DFT results

1. Co2Pt2Ni5 (space group C2/m), (001) face, film 10.8 angstroms in thickness: HISS E_vac − EF 4.47 eV
2. Co2Cu5 (space group I4/mmm): MACE-MPA-0 (machine-learned potential) volume per atom 11.8 Å3/atom
3. Pd6Au5Al (space group Immm), neutral vacancy on the Pd sublattice (next to 2 Al, 6 Au and 5 Pd), cell size N_atoms = 24: optPBE-vdW average DOS within approximately ±0.4 eV of the Fermi level 0.405 states/eV per atom
4. Rh2Co3Ni (space group P3m1), (11-20) face, film 3.9 angstroms in thickness: r²SCAN average DOS within approximately ±0.2 eV of the Fermi level 0.912 states/eV per atom, spin polarization near the Fermi level -56.09 %, maximum atom-resolved spin moment 2.186 μ_B